Ta5Fe (110) surface (space group #123), 9.0 Å film by AM05 => total magnetic moment per atom 0.10 Bohr magnetons per atom
Hg2SnGeAs2P2 (space group #5) by GGA-PBEsol => V/N 25.1 Å^3/atom
BaZn3Al4 (space group #123) by DFT-LDA (remark: doubtful) => density of states within about 0.4 eV of the Fermi energy 0.346 states/eV per atom
Sc2NiAl4Si2 (space group I4/mmm) by SevenNet-0 (machine-learned potential) => isotropic shear modulus μ (Hill approximation) 29.36 GPa, E_VRH 80.68 GPa, second-order elastic constant C11 147.7 GPa, second-order elastic constant C12 81.14 GPa, second-order elastic constant C13 91.59 GPa, second-order elastic constant C33 137.9 GPa